| Compound | Space group | System | Functional | Result |
|---|---|---|---|---|
| Na₄O₈SSe | F222 | Cl_O center (4-fold site), 1/16 substitution | SevenNet-0+D3(BJ) (machine-learned potential) | substitution energy 1.07 eV |
| MgS₂(112̄0) | R3̄m | slab thickness = 15.9 Å | GGA-PBE | electron affinity 4.17 eV |
| Hf₅N₆Nb(100) | C2/m | slab thickness = 4.7 Å | GGA-PBE | density of states within about 0.2 eV of the Fermi level 0.554 states/eV per atom |
| MgCo4O8 | R3m | neutral O interstitial, 26-atom cell | GGA-PBEsol | net spin moment of the cell 12 μB; largest spin moment on one atom 2.523 μB |